Computed values

clean (110)-oriented RuAl surface, surface Ru atom (bonded to 6 Al and 4 Ru, and to N of the adsorbate; 0.1 Å above the adsorbate-free surface's top heavy atom; one of 2 alike) beside adsorbed atomic N, coverage = 1.00/nm2
functional: r2SCAN ΔSCF on r2SCAN+rVV10 geometries
remark: its lab check passed, but had no case like this
Ru 3d5/2 BE shift from the substrate signal: 0.73 eV
initial-state term of ΔEB(Ru 3d5/2) relative to the substrate line: 0.78 eV
final-state (screening) contribution to the Ru 3d5/2 binding energy shift from the substrate line: -0.05 eV